crystal & space group & theory & remark & energy of mixing from CrRh and CrIr in the P4/mmm structure [meV/atom] \\
\hline
RhIrCr$_{2}$ & P4/mmm, tetragonal & DFT (LDA) & doubtful: the cell and its end members may not have kept one structure & -5.908 \\